According to HISS, an As dangling bond (backed by one Al, one Ga and one In) with added OH near the interface of Al2O3 on As-terminated In0.5Ga0.5As(001) (0.8 Å into In₀.₅Ga₀.₅As from its As-terminated (001) underside, which forms interface 2 with Al₂O₃) (remark: one site in one model; the defect moves or rebonds away from this site; the site was built around H, so may be tight; a lower structure may be missing; the passivant also bonds to other atoms; a nearby site is lower; a lower state of another sort isn't counted; not checked against measurements) has a binding energy (positive if bound) relative to a free OH radical (Fermi level at the VBM of In0.5Ga0.5As) of 2.68 eV.

At the HSE level, a C dangling bond (backed by three Si) with added OH near the interface of SiO2 on the polar faces of 4H-SiC (at a depth of 1.0 Å in 4H-SiC, measured from interface 2 between its C face (0001̄) and SiO₂) (remark: one site in one model; the site was built around H, so may be tight; a lower structure may be missing; not checked against measurements) shows a BE relative to a free OH radical (positive = bound), charge state 0 initial and final of 3.00 eV, a binding energy (positive if bound) relative to a free OH radical (Fermi level at the VBM of 4H-SiC) of 3.00 eV, a binding energy (positive if bound) relative to a free OH radical (Fermi level at mid-gap of 4H-SiC) of 3.00 eV and a binding energy (positive if bound) relative to a free OH radical (Fermi level at the CBM of 4H-SiC) of 1.63 eV.

According to HSE, a Si dangling bond (backed by three Si) with added OH near the interface of HfO2 on Si(001) (0.6 Å beneath the top (001) surface of Si in contact with HfO₂, interface 1) (remark: one site in one model; the site was built around H, so may be tight; a lower structure may be missing; not checked against measurements) has a BE relative to a free OH radical (positive = bound), charge state 0 initial and final of 4.27 eV, a binding energy (positive if bound) relative to a free OH radical (Fermi level at mid-gap of Si) of 4.27 eV and a binding energy (positive if bound) relative to a free OH radical (Fermi level at the CBM of Si) of 4.00 eV.

At the HISS level, a Si dangling bond (backed by two Si and one Ge) with added OH near the interface of HfO2/SiO2 on Si0.75Ge0.25(001) strained to Si (d = 0.5 Å into Si₀.₇₅Ge₀.₂₅, measured from interface 1 (SiO₂ on the upper (001) face of Si₀.₇₅Ge₀.₂₅)) (remark: one site in one model; the site was built around H, so may be tight; a lower structure may be missing; not checked against measurements) shows a BE relative to a free OH radical (positive = bound), charge state 0 initial and final of 4.74 eV, a binding energy (positive if bound) relative to a free OH radical (Fermi level at the VBM of Si0.75Ge0.25) of 4.74 eV, a binding energy (positive if bound) relative to a free OH radical (Fermi level at mid-gap of Si0.75Ge0.25) of 4.74 eV and a binding energy (positive if bound) relative to a free OH radical (Fermi level at the CBM of Si0.75Ge0.25) of 4.46 eV.

At the HISS level, a Ga dangling bond (backed by three N) with added OH near the interface of Al2SiO5 on GaN(0001) (0.8 Å from the Al₂SiO₅/Ga-face GaN(0001) interface (interface 1), on the GaN side) (remark: one site in one model; the site was built around H, so may be tight; a lower structure may be missing; the passivant also bonds to other atoms; not checked against measurements) shows a BE relative to a free OH radical (positive = bound), charge state 0 initial and final of 4.31 eV, a binding energy (positive if bound) relative to a free OH radical (Fermi level at the VBM of GaN) of 0.90 eV, a binding energy (positive if bound) relative to a free OH radical (Fermi level at mid-gap of GaN) of 2.93 eV and a binding energy (positive if bound) relative to a free OH radical (Fermi level at the CBM of GaN) of 4.31 eV.

According to HISS, a Ga dangling bond (backed by three N) with added OH near the interface of Al2O3 on Al0.25Ga0.75N(0001) (0.8 Å from the Al₂O₃/Ga-face Al₀.₂₅Ga₀.₇₅N(0001) interface (interface 1), on the Al₀.₂₅Ga₀.₇₅N side) (remark: one site in one model; the site was built around H, so may be tight; a lower structure may be missing; the passivant also bonds to other atoms; not checked against measurements) has a BE relative to a free OH radical (positive = bound), charge state 0 initial and final of 4.52 eV, a binding energy (positive if bound) relative to a free OH radical (Fermi level at the VBM of Al0.25Ga0.75N) of 1.04 eV, a binding energy (positive if bound) relative to a free OH radical (Fermi level at mid-gap of Al0.25Ga0.75N) of 3.34 eV and a binding energy (positive if bound) relative to a free OH radical (Fermi level at the CBM of Al0.25Ga0.75N) of 3.92 eV.

According to HSE, a Si dangling bond (backed by one Ge, one O and one Si) with added OH near the interface of HfO2/SiO2 on Si0.5Ge0.5(001) strained to Si (d = 0.6 Å into Si₀.₅Ge₀.₅, measured from interface 1 (SiO₂ on the upper (001) face of Si₀.₅Ge₀.₅)) (remark: one site in one model; the site was built around H, so may be tight; a lower structure may be missing; not checked against measurements) has a BE relative to a free OH radical (positive = bound), charge state 0 initial and final of 4.85 eV, a binding energy (positive if bound) relative to a free OH radical (Fermi level at the VBM of Si0.5Ge0.5) of 4.85 eV, a binding energy (positive if bound) relative to a free OH radical (Fermi level at mid-gap of Si0.5Ge0.5) of 4.85 eV and a binding energy (positive if bound) relative to a free OH radical (Fermi level at the CBM of Si0.5Ge0.5) of 4.85 eV.

At the HSE level, a Si dangling bond (backed by two O and one Ge) with added OH near the interface of SiO2 on Ge(001) (in the amorphous SiO₂, 1.1 Å away from interface 2) (remark: one site in one model; a nearby site is lower; a lower state of another sort isn't counted; the site was built around H, so may be tight; a lower structure may be missing; not checked against measurements) shows a BE relative to a free OH radical (positive = bound), charge state 0 initial and final of 5.50 eV.

According to HSE, a Si dangling bond (backed by two O and one Si) with added OH near the interface of SiO2 on Si0.75Ge0.25(110) strained to Si (in the amorphous SiO₂, 1.4 Å away from interface 1) (remark: one site in one model; the site was built around H, so may be tight; a lower structure may be missing; not checked against measurements) has a BE relative to a free OH radical (positive = bound), charge state 0 initial and final of 5.37 eV, a binding energy (positive if bound) relative to a free OH radical (Fermi level at the VBM of Si0.75Ge0.25) of 5.03 eV, a binding energy (positive if bound) relative to a free OH radical (Fermi level at mid-gap of Si0.75Ge0.25) of 5.37 eV and a binding energy (positive if bound) relative to a free OH radical (Fermi level at the CBM of Si0.75Ge0.25) of 5.37 eV.

According to HISS, a Si dangling bond (backed by three Si, a model of the Pb1 centre) with added OH near the interface of Si(001)/SiO₂ system (z = 0.7 Å into Si, with z = 0 at interface 2) (remark: one site in one model; the site was built around H, so may be tight; a lower structure may be missing; not checked against measurements) has a BE relative to a free OH radical (positive = bound), charge state 0 initial and final of 4.71 eV, a binding energy (positive if bound) relative to a free OH radical (Fermi level at the VBM of Si) of 4.71 eV, a binding energy (positive if bound) relative to a free OH radical (Fermi level at mid-gap of Si) of 4.71 eV and a binding energy (positive if bound) relative to a free OH radical (Fermi level at the CBM of Si) of 4.58 eV.

At the r²SCAN level, a Ge dangling bond (backed by two Ge and one O) with added OH near the interface of Al2O3 on Ge(001) (0.8 Å beneath the top (001) surface of Ge in contact with Al₂O₃, interface 1) (remark: one site in one model; the site was built around H, so may be tight; a lower structure may be missing; the passivant also bonds to other atoms; not checked against measurements) shows a BE relative to a free OH radical (positive = bound), charge state 0 initial and final of 4.19 eV, a binding energy (positive if bound) relative to a free OH radical (Fermi level at the VBM of Ge) of 4.10 eV, a binding energy (positive if bound) relative to a free OH radical (Fermi level at mid-gap of Ge) of 3.96 eV and a binding energy (positive if bound) relative to a free OH radical (Fermi level at the CBM of Ge) of 3.83 eV.

At the HSE level, a Si dangling bond (backed by three N) with added OH near the interface of Si3N4 on the polar faces of GaN (1.0 Å deep in a-Si₃N₄ on N-face GaN (0001̄), interface 2) (remark: one site in one model; the site was built around H, so may be tight; a lower structure may be missing; not checked against measurements) shows a BE relative to a free OH radical (positive = bound), charge state 0 initial and final of 5.55 eV, a binding energy (positive if bound) relative to a free OH radical (Fermi level at the VBM of GaN) of 2.49 eV, a binding energy (positive if bound) relative to a free OH radical (Fermi level at mid-gap of GaN) of 4.09 eV and a binding energy (positive if bound) relative to a free OH radical (Fermi level at the CBM of GaN) of 5.55 eV.

According to HISS, a Si dangling bond (backed by two N and one O) with added OH near the interface of Si4O5N2 on Si(001) (in the amorphous Si₄O₅N₂, 4.1 Å away from interface 1) (remark: one site in one model; the site was built around H, so may be tight; a lower structure may be missing; not checked against measurements) has a BE relative to a free OH radical (positive = bound), charge state 0 initial and final of 4.24 eV, a binding energy (positive if bound) relative to a free OH radical (Fermi level at the VBM of Si) of 4.18 eV, a binding energy (positive if bound) relative to a free OH radical (Fermi level at mid-gap of Si) of 4.24 eV and a binding energy (positive if bound) relative to a free OH radical (Fermi level at the CBM of Si) of 4.24 eV.

According to HISS, a Si dangling bond (backed by two N and one O) with added OH near the interface of Si2N2O on Si(001) (in the amorphous Si₂N₂O, 3.5 Å away from interface 1) (remark: one site in one model; the site was built around H, so may be tight; a lower structure may be missing; not checked against measurements) has a BE relative to a free OH radical (positive = bound), charge state 0 initial and final of 5.67 eV, a binding energy (positive if bound) relative to a free OH radical (Fermi level at the VBM of Si) of 5.67 eV, a binding energy (positive if bound) relative to a free OH radical (Fermi level at mid-gap of Si) of 5.67 eV and a binding energy (positive if bound) relative to a free OH radical (Fermi level at the CBM of Si) of 5.67 eV.